Computed values

(11-26)/(11-26) symmetric tilt interface with common [1-100] axis between two grains of hcp Zr by DFT-r2SCAN (remark: r2SCAN puts another bulk phase lower; a lower structure may exist; may depend on the cell's size) => shortest Zr-Zr distance 2.87 Å
amorphous In-Ga-Zn oxide (In:Ga:Zn = 1:1:2), Zn atom (with a share of the trapped electrons; neighbours O at 1.97, 2.00 and 2.01 Å; nearest metal In at 2.53 Å; 2.34 Å from the defect) at an O vacancy holding one H (charge -1; as H on metal; the missing O was bonded to 1 In, 1 Ga and 2 Zn; nearest metals Zn at 2.1 Å, In at 2.3 Å, Zn at 2.3 Å, Ga at 2.5 Å and Ga at 3.4 Å) by DFT-r2SCAN (remark: a learned potential made the glass; metals trap two of the electrons, and in HSE06 such forms are almost never as stable as charge +1; includes a lasting rearrangement of the glass) => increase in s-electron count within the atomic sphere relative to the same atom without the defect 0.05
BCl3 on the fully Si–CH3 terminated Si(111) surface, molecular adsorbate, areal density 0.87 nm⁻² by ωB97M-V//r²SCAN+rVV10 (remark: not checked against measurements) => adsorption energy E_ads (negative = exothermic) -0.34 eV
*AlH2 → *AlH + *H on the Al/Ir-terminated IrAl(110) facet by rev-vdW-DF2 (remark: this method missed its lab check; a bond is so stretched that an adsorbate may be little more than its pieces) => intrinsic activation energy of the surface step, from the adsorbed reactant 0.16 eV
zinc-blende AlAs, magnesium at an interstitial site (Mg_{i}) by DD-RSH-CAM (remark: a further charge may be stable; a lower state may be missing; this method missed its lab check) => most positive stable charge state 2 e
2H-MoTe2 (P63/mmc) with P on 2.08% of the Te sites (5.4×10²⁰ cm⁻³), bulk layered crystal, periodic array of neutral dopants, at the undoped r2SCAN+rVV10 lattice, no spin-orbit coupling by LAK on r²SCAN+rVV10 geometries (remark: not checked against measurements; its carriers are neither clearly free nor bound) => energy of the conduction valley at K relative to the band edge (undoped host) 0.172 eV, change on doping in the energy of the conduction valley at K relative to the band edge -0.039 eV, depth of the valence valley at K below the valence band edge (undoped host) 0.025 eV
gas-phase dissociation NbMe⁻ → Nb⁻ + CH3 by ωB97M-V//ωB97X-D3(BJ) (remark: not checked against measurements; a ground state's spin is unsure; an atom's spin-orbit lowering may be too small) => energy of dissociation at 0 K 2.49 eV
an adlayer of atomic Ta on Al-terminated Al3Ta(110), 1.4 nm² cell by optB88-vdW//rev-vdW-DF2 (remark: not checked against measurements) => mean formation energy per adsorbate under Ta-rich conditions (μ_Ta of the bulk solid) at 0.7 nm⁻² 2.14 eV, mean formation energy per adsorbate under Ta-rich conditions (μ_Ta of the bulk solid) at 17.2 nm⁻² 0.64 eV
the reaction Ti(N(CH3)2)(NH3)* → Ti(NH3)* + N(CH3)2* on N/Ti-terminated TiN(100) by harmonic transition-state theory on r²SCAN+rVV10//rev-vdW-DF2 (remark: the same calculation in rev-vdW-DF2 missed its lab check on barriers; only an estimate, as no saddle converged) => log10 of the rate constant of the forward reaction in s⁻¹ at 200 °C -1.0, log10 of the rate constant of the forward reaction in s⁻¹ at 300 °C 1.7, log10 of the rate constant of the forward reaction in s⁻¹ at 400 °C 3.6, lg(k_rev/s⁻¹) at 300 °C, site-normalised, unit coverages 13.1
isolated slab with 8 metal-atom layers built from bulk P42/nmc HfO2 in the (112) orientation, orientation given for a 3.6 × 3.6 × 5.2 Å bulk cell, excess oxygen bound as peroxide, 1 O per 36 Å² cell on each surface by one-shot HSE06 on r²SCAN+rVV10 orbitals and geometries (remark: not checked against measurements) => surface energy σ (mean of both faces, relative to the crystal and free O2 at 0 K) 1.46 J m⁻², energy with respect to the bulk monoclinic (P21/c) phase and isolated O2 at 0 K 568.8 meV per cation, E(parent bulk) − E(monoclinic P21/c bulk) 155.5 meV per cation, energy of the peroxide-bearing film minus that of the bare film and the O2 consumed, per added O -0.536 eV, ionisation energy minus that of the adsorbate-free film (taken from the bulk valence band edge, mean of both sides) 1.83 eV
second intermediate in the aqueous cleavage of the Hf-O bond of Hf(OH)3-OY(OH)2(H2O) (a cluster model of doped or mixed HfO2) by HF with H3O⁺, 3 further explicit waters, etchant at 1 mol/L, its parts already together, a path on which the metal first binds the new group; at this point: with the bond whole and a new group other than water on the metal by B3LYP-D4/C-PCM => r(Hf–O_leaving) 2.592 Å, new-bond length d(Hf–F) 2.024 Å, ∠(new bond, bond to LG) 81 °
dissociative electron attachment to gas-phase InF2I yielding InFI⁻ + F by r²SCAN-D4//ωB97X-D3(BJ) (remark: not checked against measurements) => minimum energy thermochemically required for the reaction at 0 K 1.23 eV
gas-phase dissociation Hf(NH2)2(NMe2)2 → Hf(NH2)2(NMe2) + NMe2 by PBE0-D3(BJ)//ωB97X-D3(BJ) (remark: not checked against measurements) => bond cleavage energy at 0 K 3.88 eV
Ru3Sn7 [Im-3m], r2SCAN-relaxed structure by r²SCAN with spin–orbit coupling + Boltzmann transport with a constant mean free path (remark: the same calculation in r2SCAN missed its lab check) => Hall carrier concentration nH at 295 K (from the magnitude of the mean RH) 0.575 ×10²² cm⁻³, 295 K Hall mobility per nm of MFP 3.89 cm² V⁻¹ s⁻¹
amorphous ternary oxide containing indium and zinc in a mole ratio of 1 to 3, In atom (bonded to 5 O and 1 H; to 6 O without the defect; 2.08 Å from the defect) at an O vacancy holding two H (charge 0; as two H on metals; the missing O was bonded to 3 In and 1 Zn; nearest metals In at 2.1 Å, Zn at 2.1 Å, In at 2.2 Å, In at 2.6 Å and Zn at 2.9 Å) by DFT-r2SCAN (remark: such values missed their lab check, which had only other elements; a learned potential made the glass) => ¹¹⁵In quadrupolar coupling constant C_Q 208 MHz, electric field gradient asymmetry parameter 0.32
the Ni adatom on Al/Ni-terminated CsCl-type NiAl(211), ideal cut by RPBE (remark: the same calculation in r2SCAN missed its lab check on pure metals' adatoms; its lowest form is Ni on Al's site plus Al adatom) => energy barrier to migration parallel to [01-1] 0.91 eV, activation energy for diffusion along [01-1] (formation + migration), stoichiometric crystal at 300 °C 1.49 eV, saddle-point energy for migration along [01-1] relative to the path's lowest metastable state 0.77 eV, energy of the saddle point for diffusion in the [01-1] direction with respect to the unreconstructed defect 0.85 eV, migration barrier across [01-1] 0.62 eV, Arrhenius activation energy for diffusion (formation + migration) at right angles to [01-1], stoichiometric material at 300 °C 1.20 eV
amorphous ternary oxide containing indium and zinc in a mole ratio of 2 to 1, O atom (bonded to 1 In and 3 Zn; 3.87 Å from the defect) at interstitial H (charge -1; as a hydroxyl; nearest metals Zn at 2.5 Å, Zn at 2.6 Å, In at 2.6 Å, In at 2.6 Å and In at 2.8 Å) by DFT-r2SCAN (remark: such values missed their lab check; a learned potential made the glass; it may ionize in a larger cell; metals trap two of the electrons, and in HSE06 such forms are almost never as stable as charge +1; includes a lasting rearrangement of the glass) => electric quadrupole coupling constant C_Q of the O-17 nucleus -3.08 MHz, electric field gradient asymmetry parameter 0.15
ZrCuSiAs [P4/nmm], r2SCAN-relaxed structure by r²SCAN + Boltzmann transport with a constant mean free path (remark: this method missed its lab check; the bands' parts of the mean Hall coefficient nearly cancel, so unequal scattering could change even its sign; so anisotropic that a polycrystal's value can lie far from the mean) => Hall carrier concentration nH at 295 K (from the magnitude of the mean RH) 0.927 ×10²² cm⁻³, 295 K Hall mobility per nm of MFP 2.16 cm² V⁻¹ s⁻¹
amorphous Al2O3 with 7.2 OH per 100 Å² of surface, reaction O-H* + Si3H8 → O-SiH2(SiH3)* + SiH4, 1.11 nm² supercell by optB88-vdW//r²SCAN+rVV10 (remark: r2SCAN+rVV10 missed its lab check on barriers; a higher saddle may lie on the way; includes a surface proton's move; one patch of a glass that a learned potential made; other bonds change too; the slab has a lower form) => activation energy Ea referenced to the adsorbed state 1.14 eV
one Ag atom on free-standing graphene with a divacancy whose 4 rim atoms are each terminated by one H, at its final position after adsorption by r²SCAN+rVV10 => electrons lost by Ag according to Bader charge analysis 0.11 e, local magnetic moment on the Ag atom from Hirshfeld partitioning 0.63 Bohr magnetons, net spin moment 1 Bohr magnetons, shortest Ag–C distance d_min 2.31 Å
tetragonal (P42/nmc) phase of Hf0.5Zr0.5O2 doped with Ca on 6.25% of cation sites, with 3.12% of the O sites vacant for charge compensation, polar-phase (111) in-plane lattice, ε∥ = +2%, this phase in its lowest-energy epitaxial orientation, single quasirandom Hf15Zr15Ca2O62 supercell by DFT-r2SCAN (remark: not checked against measurements; the tetragonal cell is distorted, and is tetragonal only on average) => computed VBM–CBM gap (counting any defect levels) 4.36 eV
aqueous oxidation of the Si-Si bond of SiH3-SiH3 (a cluster model of silicon) by H2O2, 3 additional explicit water molecules, 1 M etchant, stepwise oxidation, alternative to the lowest pathway found by DLPNO-CCSD(T)/CBS//B3LYP-D4 plus ωB97M-V/SMD solvation (remark: this method missed its lab check) => ΔG‡ at 25 °C (maximum rise in G from the reactants or any prior minimum) 145.3 kJ/mol
a 3-layer stack of H-MoTe2 in AbA CaC AbA stacking, sites lettered from the bottom, anions in capitals, doped by two symmetric gates, carriers at 300 K, atoms held fixed, steps are vacuum above minus below, each extrapolated to the plane midway between the outermost atoms by r²SCAN+rVV10 (remark: this method missed its lab check) => electrostatic potential step at p = 3×10¹³ cm⁻² 0.0 mV, electrostatic potential step at p = 1×10¹³ cm⁻² 0.0 mV, electrostatic potential step at p = 0.3×10¹³ cm⁻² 0.0 mV, built-in potential step without free carriers 0.0 mV, potential step ΔV at 0.3×10¹³ cm⁻² electron doping 0.0 mV, potential step ΔV at 1×10¹³ cm⁻² electron doping 0.0 mV
gas-phase reaction RhCl(PF3)2 → Rh(PF3)2 + Cl by a collision-limit estimate on CCSD(T)//PBE0-D3(BJ) (remark: not checked against measurements) => log10 of an upper bound on the high-pressure rate constant in s⁻¹ at 200 °C -23.0, log10 of an upper bound on the high-pressure rate constant in s⁻¹ at 300 °C -16.0, log10 of an upper bound on the high-pressure rate constant in s⁻¹ at 400 °C -11.0
the gas-phase dissociative electron attachment e⁻ + GeCl3(OMe) → GeCl3 + OCH3⁻ by PBE0-D3(BJ)//ωB97X-D3(BJ) (remark: not checked against measurements) => minimum energy thermochemically required for the reaction at 0 K 2.02 eV
perovskite-structured CaTiO3, (001) epilayer, in-plane strain ε∥ = -1%, space group Pm, pseudocubic a ≤ b by DFT-PBEsol (remark: not checked against measurements) => lattice parameter a 3.766 Å, unit-cell dimension b 3.766 Å, lattice parameter c 3.843 Å, V/f.u. 54.48 Å3, mean interoctahedral B–X–B bond angle 153.3 °, largest absolute difference between a cell angle and 90° 1.1 °
Ir [Fm-3m], freestanding 0.22-nm-thick (111)-oriented thin film, 1 monolayer by PBEsol on rescaled r²SCAN geometries (remark: not checked against measurements; the relaxation wasn't fully converged) => formation energy per atom relative to the parent bulk crystal at 0 K 2.308 eV/atom, effective surface energy γ_eff at 0 K (excess energy per nominal area) 2.91 J m⁻²
SiH4 adsorbed on amorphous SiO2 (OSiMe3: 2.1 nm⁻², OH: 2.1 nm⁻²), molecular adsorbate, areal density 0.69 nm⁻² by RPA@PBEsol//r²SCAN+rVV10 (remark: not checked against measurements; distant slab atoms move, so it may depend on the cell's size; one small patch, and a learned potential made the glass; the surface is metastable, as it has a lower form) => adsorption energy E_ads (negative = exothermic) -0.20 eV
interstitial C at the coincidence interface of C54 TiSi2(001) with Ti-terminated TiN(111), one solute atom per 1.38 nm², matched at 7:19 surface cells, rotated by 4.2°, TiN strained by -3.1% and -3.6%, with a the shortest axis and c the longest by DFT-PBEsol (remark: the same calculation in r2SCAN missed its lab check; an idealized interface, with no sites tried inside the TiN; the host has moments that may be an artifact; the interface was relaxed in a higher electronic state; the conductor would break within itself first) => change in ideal work of separation per segregant atom, Rice-Wang thermodynamic model, segregant on the TiSi2 fracture surface (negative if embrittling) 0.15 eV
reaction Ta((CH3)3CN)(N(CH3)2)3(NH3)* → Ta((CH3)3CN)(N(CH3)2)3* + NH3* on N-terminated ε-TaN(10-11) by rev-vdW-DF2 (remark: this method puts whole depositions too far uphill) => reaction energy relative to isolated adsorbed species, without coadsorbate interactions -1.63 eV
fcc Cu Σ3(112)[1-10] symmetrical tilt grain boundary with F solute, one impurity atom per 0.63 nm² by DFT-r2SCAN (remark: this method missed its lab check) => segregation energy at the most stable site, relative to a substitutional site in bulk Cu (negative = favorable segregation) -0.47 eV
monoanion [Cu(C2H2N3)2]⁻ in water solution, linear, singlet, ligand bound by 2 ring N; ligand, in any protonation state: 1,2,4-triazole by B3LYP-D4/C-PCM with no outer waters => bond length d(Cu–N) to the ligand's ring donor atom 1.880 Å